Computed values

According to PBE+D3(BJ), antimony at the selenium position (Sb_Se) (site 2 of 2) in In₄TeSe₂S (space group P3m1, trigonal) (1 out of 8) has a ΔE_sub of 1.76 eV.
At the PBE level, the Rh₂O₃(0001) surface (space group R3̄c, rhombohedral) (7.0 Å thick film) shows an E_vac − E_CBM of 4.58 eV.